CrPTi (space group #189) (+1.6% (0001) biaxial strain) was studied in HSE06, where its calculated bandgap energy equals 0.00 eV.
Within MS0, ordered Cd0.75Mg0.25S (space group #166) is found to have a calculated bandgap energy of 1.14 eV.